DFT results

Task: estimate the transition-state theory on rev-vdW-DF2//r²SCAN+rVV10 result for RuO4 adsorbed on a full inhibitor layer of butyltrihydroxysilane (bound by Si(nBu)(OH)3 → SiC4H11O3* + ½ H2; 5.6 per nm²) on TiN(100) (clean surface) (1.78 nm² surface unit cell) (remark: not checked against measurements; with estimated vibrations).
Answer: Arrhenius activation energy of molecular desorption (250 °C) 0.37 eV, log10 of the rate constant of molecular desorption in s⁻¹ (150 °C) 11.0, log10 of the rate constant of molecular desorption in s⁻¹ (250 °C) 11.8 and log10 of the rate constant of molecular desorption in s⁻¹ (350 °C) 12.4

Q: What does optB88-vdW//r²SCAN+rVV10 give for the reaction [C7H8N]* + Ru(tmm)(CO)3 → [C7H8N]Ru(tmm)(CO)2* + CO (Ru(tmm)(CO)3 = tricarbonyl(trimethylenemethane)ruthenium) at a full inhibitor layer of p-toluidine (bound by toluidine → C7H8N* + ½ H2; 1.9 per nm²) on bare Ru(0001) slab (1.57 nm² surface unit cell) (remark: not checked against measurements)?
A: The reaction energy (from the separated reactants to the adsorbed products) is 0.25 eV and the reaction energy (from the separated reactants to the separated products) is 0.51 eV.

Q: What does r²SCAN+rVV10 give for the reaction Ru(tmm)(CO)3 → Ru(tmm)(CO)2* + CO (Ru(tmm)(CO)3 = tricarbonyl(trimethylenemethane)ruthenium) at a full inhibitor layer of (dimethylamino)trimethylsilane (bound by SiMe3(NMe2) → SiC3H9* + C2H6N*; 0.7 per nm²) on dehydrated a-SiO2 (1.4 free OH nm⁻², strained and exposed Si) (1.45 nm² surface unit cell) (remark: not checked against measurements; one patch of a glass that a learned potential made; the slab has a lower form)?
A: The transition-state energy (relative to the separated reactants) is 0.88 eV, the activation barrier (from the adsorbed state) is 1.63 eV, the shift of the transition-state energy by the inhibitor (inhibited less uninhibited surface, each at its best site) is -0.26 eV, the reaction energy (from the separated reactants to the adsorbed products) is 0.64 eV and the reaction energy (from the separated reactants to the separated products) is 0.89 eV.

Task: estimate the transition-state theory on rev-vdW-DF2//r²SCAN+rVV10 result for the reaction Ru(chd)(CO)3 → Ru(chd)(CO)2* + CO* (Ru(chd)(CO)3 = tricarbonyl(1,3-cyclohexadiene)ruthenium) on bare Pt(111) slab (surface cell area 1.07 nm², p = 10 Pa) (remark: this method missed its lab check on sticking probabilities; a higher saddle may lie on the way; an unconfirmed saddle; from a constrained structure, not a true saddle; its electronic state is in doubt; the adsorbed molecule has a nearly broken bond).
Answer: Arrhenius activation energy of the reaction from the adsorbed state (250 °C) 0.12 eV and log10 of the rate constant of the reaction from the adsorbed state in s⁻¹ (250 °C) 11.7

Q: What does HSE06-D3(BJ)//r²SCAN+rVV10 give for the reaction N-H* + Mn(EtCp)2 → N-Mn(EtCp)* + EtCpH (Mn(EtCp)2 = bis(ethylcyclopentadienyl)manganese) on amorphous Si3N4 surface with 4.3 NH2 nm⁻² and 4.3 NH nm⁻² (1.16 nm² surface unit cell) (remark: not checked against measurements; its edge-sharing tetrahedra may be unusually reactive; one patch of a glass that a learned potential made; the gas's spin state is unsure; the slab has a lower form)?
A: The reaction energy (from the separated reactants to the adsorbed products) is -1.49 eV and the reaction energy (from the separated reactants to the separated products) is -0.59 eV.

Task: estimate the transition-state theory on optB88-vdW//r²SCAN+rVV10 result for the reaction Ru(EtCp)(NC4H4) → C11H12NRu* + H* (by C-H scission; Ru(EtCp)(NC4H4) = (ethylcyclopentadienyl)(pyrrolyl)ruthenium) at a full inhibitor layer of butanethiol (bound by BuSH → C4H9S* + ½ H2; 6.1 per nm²), less one molecule per cell, on bare Cu(111) slab (surface cell area 1.48 nm², p = 10 Pa) (remark: not checked against measurements; assumes that the H is carried off; with estimated vibrations).
Answer: log10 of the net rate per site in s⁻¹, ignoring competing reactions (150 °C) -27.1, log10 of the net rate per site in s⁻¹, ignoring competing reactions (250 °C) -22.0 and log10 of the net rate per site in s⁻¹, ignoring competing reactions (350 °C) -18.5

Q: What does transition-state theory on rev-vdW-DF2//r²SCAN+rVV10 give for the reaction Hf(MeCp)2Me2 → Hf(MeCp)Me2* + MeCp* (Hf(MeCp)2Me2 = dimethylbis(methylcyclopentadienyl)hafnium) at a full inhibitor layer of butanethiol (bound by BuSH → C4H9S* + ½ H2; 6.1 per nm²) on bare W(110) slab (surface cell area 1.48 nm², p = 10 Pa) (remark: not checked against measurements; a structure isn't fully relaxed; a surface atom is drawn up, over an unknown barrier; from a constrained structure, not a true saddle; its electronic state is in doubt; the inhibitors move aside, over an unknown barrier; the top may be a constrained point on the way into the layer; with estimated vibrations)?
A: The log10 of the rate constant of the reaction from the adsorbed state in s⁻¹ (250 °C) is -79.7.

Q: What does r²SCAN+rVV10 give for the reaction O-H* + Hf(OtBu)4 → O-Hf(OtBu)3* + tBuOH (Hf(OtBu)4 = tetrakis(tert-butoxo)hafnium) on amorphous InGaZnO4 with 6.9 OH per 100 Å² of surface (2.33 nm² surface unit cell) (remark: one patch of a glass that a learned potential made; the slab has a lower form)?
A: The length of the new Hf-O bond in the product is 2.08 Å.

Q: What does HSE06-D3(BJ)//r²SCAN+rVV10 give for the reaction O-H* + HfCl4 → O-HfCl3* + HCl at a full inhibitor layer of FC6H4NH2 (bound by FC6H4NH2 + OH* → C6H5NF* + H2O; 3.3 per nm²) on amorphous HfO2 with 6.7 OH per 100 Å² of surface (1.19 nm² surface unit cell) (remark: not checked against measurements; from a constrained structure, not a true saddle; one patch of a glass that a learned potential made; the top may be a constrained point on the way into the layer)?
A: The transition-state energy (relative to the separated reactants) is -0.57 eV and the shift of the transition-state energy by the inhibitor (inhibited less uninhibited surface, each at its best site) is 1.20 eV.

Task: estimate the transition-state theory on r²SCAN+rVV10 result for the reaction C6H11* + H2O → C6H12O + H* at a full inhibitor layer of 3-hexyne (bound by hexyne + H* → C6H11*; 2.7 per nm²) on amorphous MoO3 with an OH density of 4.1 nm⁻², as a model of native Mo oxide (surface cell area 1.46 nm², p = 10 Pa) (remark: this method missed its lab check on layers' densities and losses; a higher saddle may lie on the way; an unconfirmed saddle; one patch of a glass that a learned potential made; the loss may only thin the layer; with estimated vibrations).
Answer: log10 of the net rate per site in s⁻¹, ignoring competing reactions (150 °C) -10.5, log10 of the net rate per site in s⁻¹, ignoring competing reactions (250 °C) -8.2, log10 of the net rate per site in s⁻¹, ignoring competing reactions (350 °C) -6.7 and log10 of the net rate per site in s⁻¹, ignoring competing reactions (450 °C) -5.6

Task: estimate the transition-state theory on r²SCAN+rVV10 result for the reaction Si-H* + RuO4 → Si-(RuO4·H)* on NH2- and H-passivated Si(100)-(2×1) with one of each on every dimer and the NH2 groups lined up on a single side of the row (surface cell area 1.18 nm², p = 10 Pa) (remark: this method missed its lab check on sticking probabilities; a lower path may exist; a lower, reacted state exists).
Answer: log10 of the reverse rate constant in s⁻¹ (250 °C) -19.8 and log10 of the reaction probability per collision (250 °C) 0.0

Task: estimate the transition-state theory on rev-vdW-DF2//r²SCAN+rVV10 result for the reaction Ru(PhEt)(Et-chd) → RuC8H12* + C8H10* (and then C8H10 leaves to the gas; Ru(PhEt)(Et-chd) = (1-ethyl-1,4-cyclohexadiene)(ethylbenzene)ruthenium) on amorphous Ta2O5 with 4.7 OH per nm² (1.27 nm² cell, gas at 10 Pa) (remark: this method missed its lab check on sticking probabilities; a lower path may exist; an upper limit; crowded by its periodic images; one patch of a glass that a learned potential made; the saddle may be that of another motion; the slab has a lower form).
Answer: log10 of the net rate per site in s⁻¹, ignoring competing reactions (150 °C) -7.5, log10 of the net rate per site in s⁻¹, ignoring competing reactions (250 °C) -6.3, log10 of the net rate per site in s⁻¹, ignoring competing reactions (350 °C) -5.4 and log10 of the net rate per site in s⁻¹, ignoring competing reactions (450 °C) -4.8

Q: What does rev-vdW-DF2//r²SCAN+rVV10 give for the reaction MoCl5 → MoCl4* + Cl* at a full inhibitor layer of (dimethylamino)dimethyl(octyl)silane (bound by SiMe2(nOct)(NMe2) → SiC12H28N* + ½ H2; 2.6 per nm²) on bare Mo(110) slab (1.54 nm² surface unit cell) (remark: not checked against measurements; from a constrained structure, not a true saddle)?
A: The transition-state energy (relative to the separated reactants) is -0.45 eV.

Task: estimate the optB88-vdW//r²SCAN+rVV10 result for the reaction Mo(CO)2(NO)* + H2 → MoH(CO)2(NO)* + H* (with that H on an atom that held the fragment) on amorphous WO3 with 4.1 OH per nm² (a model of tungsten's native oxide), carrying the product of O-H* + Mo(MeCp)(CO)2(NO) → O-Mo(CO)2(NO)* + MeCpH (1.46 nm² surface unit cell) (remark: not checked against measurements; a lower path may exist; includes a rearrangement of the surface; one patch of a glass that a learned potential made; the path was followed in a higher electronic state; the precursor's own reaction is doubtful).
Answer: activation barrier (from the adsorbed state) 1.56 eV

Task: estimate the transition-state theory on rev-vdW-DF2//r²SCAN+rVV10 result for the reaction O-H* + Ru(tmm)(CO)3 → O-Ru(CO)3(tmm·H)* (Ru(tmm)(CO)3 = tricarbonyl(trimethylenemethane)ruthenium) at a full inhibitor layer of (dimethylamino)trimethylsilane (bound by SiMe3(NMe2) + H* → SiC3H9* + C2H7N; 2.3 per nm²) on rutile SnO2(110) with 4.7 nm⁻² terminal OH and 4.7 nm⁻² bridging OH (surface cell area 1.29 nm², p = 10 Pa) (remark: not checked against measurements; from a constrained structure, not a true saddle; other bonds change too; sensitive to the slab's thickness; the final products' energy is unknown; with estimated vibrations).
Answer: log10 of the net rate per site in s⁻¹, ignoring competing reactions (150 °C) -40.9, log10 of the net rate per site in s⁻¹, ignoring competing reactions (250 °C) -33.2 and log10 of the net rate per site in s⁻¹, ignoring competing reactions (350 °C) -28.0

Task: estimate the r²SCAN+rVV10 result for the reaction Zr(NMe2)4 → Zr(NMe2)3* + NMe2* (Zr(NMe2)4 = tetrakis(dimethylamido)zirconium) at a full inhibitor layer of aniline (bound by aniline + OH* → C6H6N* + H2O; 2.3 per nm²), less one molecule per cell, on hydroxylated (-111) surface of monoclinic ZrO2, with 4.5 bridging OH groups per nm² (1.33 nm² surface unit cell) (remark: not checked against measurements; other bonds change too).
Answer: reaction energy (from the separated reactants to the adsorbed products) -2.53 eV